compound, space group, theory, calculated minimum direct energy gap [eV], calculated fundamental gap including spin–orbit effects [eV], density [g/cc], energy relative to the most stable decomposition products [meV per atom], experiment
monoclinic S1 Se1 Si1, #14, HSE06+D3, 3.39, 3.36, 3.31, 1, "S1 Se1 Si1 (phase not stated): density 2.63 g/cm³ (orthorhombic, shock-synthesised)"